At the DFT-PBE level, monoclinic MoSi<sub>6</sub>W<sub>2</sub> (C2/m, #12) (under uniaxial strain of +2.4% in the [001] direction) shows an elastic strain energy of 8.556 meV per atom and an axial stress under uniaxial loading (tensile positive) of 8.315 GPa.
At the DFT-PBEsol level, monoclinic O<sub>8</sub>Si<sub>3</sub>Sn (C2/m, #12) (under uniaxial strain of -2% in the [010] direction) shows an elastic strain energy of 5.858 meV per atom and an axial stress under uniaxial loading (tensile positive) of -10.53 GPa.
At the PET-OMat-S (machine-learned potential) level, orthorhombic BrCl<sub>5</sub>RbTl<sub>5</sub> (Pmmm, #47) ((001) plane strained biaxially by -2.4%) shows an elastic strain energy of 3.584 meV per atom and an average in-plane stress (tensile positive) of -0.691 GPa.
At the MEAM (force field) level, orthorhombic CoCu<sub>3</sub> (Cmmm, #65) ((001) plane strained biaxially by +1.5%) shows an elastic strain energy of 4.297 meV per atom and an average in-plane stress (tensile positive) of 3.855 GPa.
At the DFT-PBEsol level, hexagonal CuGa<sub>2</sub>InO<sub>4</sub> (P-6m2, #187) (+1.12% [0001]/[11-20] shear strain) shows an elastic strain energy of 0.163 meV per atom and a shear stress τ of 0.425 GPa.
At the WC level, RbLaS2 (R-3m, rhombohedral) (ε_biax = +1% in the (0001) plane) shows an elastic strain energy of 1.294 meV per atom and an average in-plane stress (tensile positive) of 0.845 GPa.
At the MACE-MPA-0 (machine-learned potential) level, alpha-alane (AlH<sub>3</sub>) (biaxially strained by -2.4% in the (0001) plane, cell otherwise fixed) shows an elastic strain energy of 2.939 meV per atom and an average in-plane stress (tensile positive) of -2.358 GPa.
According to DFT-HSE06, monoclinic CdO<sub>4</sub>Zn<sub>3</sub> (Pm, #6) ((001) plane strained biaxially by +3%) (remark: doubtful: it includes the strain energy of another functional's geometry) has an elastic strain energy of 23.72 meV per atom.
According to PBE+D3(BJ), 2H-WSe2 (P63/mmc) (-1.6% uniaxial strain along [1-100]) has an elastic strain energy of 3.316 meV per atom and an axial stress under uniaxial loading (tensile positive) of -3.259 GPa.
At the PBE+D3 level, orthorhombic MgO<sub>2</sub>Zn (Cmmm, #65) ((001) plane strained biaxially by +1.6%) shows an elastic strain energy of 2.311 meV per atom and an average in-plane stress (tensile positive) of 1.802 GPa.
According to rev-vdW-DF2, trigonal As<sub>2</sub>Ge<sub>2</sub>Te<sub>5</sub> (P-3m1, #164) ((0001) plane strained biaxially by -1.2%) has an elastic strain energy of 2.129 meV per atom and an average in-plane stress (tensile positive) of -1.022 GPa.
According to MACE-MPA-0 (machine-learned potential), trigonal CCrFeN (P3m1, #156) (biaxially strained by -2.4% in the (0001) plane, cell otherwise fixed) (remark: doubtful) has an elastic strain energy of 21.97 meV per atom and an average in-plane stress (tensile positive) of -16.79 GPa.
According to DFT-PBE, orthorhombic LiNaSb<sub>2</sub>Se<sub>4</sub> (Pmm2, #25) (under uniaxial strain of +2% in the [001] direction) has an elastic strain energy of 0.765 meV per atom and an axial stress under uniaxial loading (tensile positive) of 0.464 GPa.
According to DFT-PBE, monoclinic CdPb<sub>3</sub>Se<sub>4</sub> (C2/m, #12) ((100) plane strained biaxially by +3%) has an elastic strain energy of 10.55 meV per atom and an average in-plane stress (tensile positive) of 1.906 GPa.
According to GFN1-xTB (tight binding), an atomically thin sheet of SSeTi (biaxial in-plane strain ε = +1%) has an elastic strain energy of 0.908 meV per atom and a mean in-plane 2D stress (positive = tensile) of 0.466 N/m.
According to DFT-r2SCAN, monoclinic In<sub>3</sub>N<sub>8</sub>Sc<sub>2</sub>Y<sub>3</sub> (Cm, #8) ((010) plane strained biaxially by +3%) (remark: doubtful) has an elastic strain energy of 26.44 meV per atom.
At the AM05 level, monoclinic HfO<sub>6</sub>SnSr<sub>2</sub> (C2/m, #12) ((001) plane strained biaxially by +2%) shows an elastic strain energy of 8.971 meV per atom and an average in-plane stress (tensile positive) of 5.494 GPa.
At the MACE-MPA-0 (machine-learned potential) level, β-lithium sulphate (-2.25% [010] uniaxial strain, lateral dimensions fixed) shows an elastic strain energy of 1.512 meV per atom and an axial stress under uniaxial loading (tensile positive) of -1.732 GPa.
According to PET-OMat-S (machine-learned potential), hcp Tm (P63/mmc) (-3% uniaxial strain along [11-20], other dimensions held) has an elastic strain energy of 6.184 meV per atom and an axial stress under uniaxial loading (tensile positive) of -2.251 GPa.
According to PET-OMat-S (machine-learned potential), zinc-blende AlP (F-43m) (-3% uniaxial strain along [110]) has an elastic strain energy of 7.838 meV per atom and an axial stress under uniaxial loading (tensile positive) of -3.992 GPa.
At the DFT-r2SCAN level, tetragonal CGeSi<sub>2</sub> (P-4m2, #115) (under uniaxial strain of +1% in the [110] direction) shows an elastic strain energy of 0.895 meV per atom and an axial stress under uniaxial loading (tensile positive) of 1.995 GPa.
According to PET-OMAD-S (machine-learned potential), orthorhombic AlGaMgO<sub>4</sub> (Imma, #74) ((001) plane strained biaxially by -2%) has an elastic strain energy of 5.611 meV per atom and an average in-plane stress (tensile positive) of -4.644 GPa.
According to DFT-r2SCAN, tetragonal CaO<sub>4</sub>Sr (I422, #97) (+3% [001] uniaxial strain, lateral dimensions fixed) has an elastic strain energy of 8.062 meV per atom and an axial stress under uniaxial loading (tensile positive) of 6.730 GPa.
At the PET-OMat-S (machine-learned potential) level, fluorite-type cobalt disilicide (Fm-3m, #225) (biaxially strained by +2% in the (001) plane, cell otherwise fixed) shows an elastic strain energy of 9.026 meV per atom and an average in-plane stress (tensile positive) of 4.997 GPa.